Simulation summary

Compound & Space group & Method & Remark & Direct absorption onset at α = 1 μm⁻¹ [eV] & Calculated excess of the optical onset over the energy gap [eV] & Direct absorption onset at α = 10 μm⁻¹ [eV] & Absorption coefficient at 589 nm from direct transitions [per μm] & Theoretical maximum power conversion efficiency of a 0.5 μm thick solar cell from direct absorption [%] \\
\hline
CaPmReN4 & P21/m & r2SCAN shifted to the HSE06 gap & 4f levels left out & 3.53 & 0.47 & 3.81 & 0.00 & 1.4 \\